Calculated properties

We ran TASK on a silicon vacancy near the interface between SiO₂ and Si₀.₇₅Ge₀.₂₅(001) strained to the Si lattice (3.3 Å into the Si0.75Ge0.25 from interface 2, at a site bonded to 1 Ge + 3 Si) (remark: one site in one model; one charge is only metastable; the defect moves or rebonds away from this site; a nearby site is lower; a lower state of another sort isn't counted; the same calculation in HSE06 missed its lab check) and found that its ε(0/-1) − E_VBM, Si₀.₇₅Ge₀.₂₅ is -0.34 eV.